Simulation summary

* monoclinic HfO2 (P21/c), Lu substituting for Hf next to Nb substituting for Hf, charge -1, spin 1/2, about C1 symmetry, nucleus: Hf with 7 O at 2.04 to 2.24 Å, 3.41 Å from the atom with the most spin: HSE06 (remark: hardly checked against measurements for such a metal; the isotropic part lacks core polarization) principal ¹⁷⁷Hf hyperfine value (smallest in size) 17.4 MHz, principal ¹⁷⁷Hf hyperfine value (middle in size) 18.1 MHz, principal ¹⁷⁷Hf hyperfine value (largest in size) 19.0 MHz